First-principles data

Compound & Symmetry & System & Method & Result \\
\hline
Nb6NiAl & Pm-3, #200 & (312)-oriented surface & r2SCAN & surface energy 2.28 J/m2 \\
B20 manganese monosilicide & - & (210)-oriented surface & PBEsol & work function 4.63 eV \\